Compound, Case, Theory, Remark, Silicon 2p3/2 ionisation energy referred to the adsorbate-free surface's vacuum level after calibration against a single measured line [eV], Si 2p3/2 core-level shift with respect to the substrate line [eV]
"Si(110), with one H on each top Si atom", "Si atom (in C3H9Si; bonded to 3 C, and to Si of the surface) of the adsorbed product of the step Si-H* + SiMe3(NMe2) → Si-SiMe3* + HNMe2, coverage 0.80 per nm²", PBEsol ΔSCF on r²SCAN+rVV10 geometries, "its lab check passed, but had no case like this; the product may have lower forms", 104.60, 0.57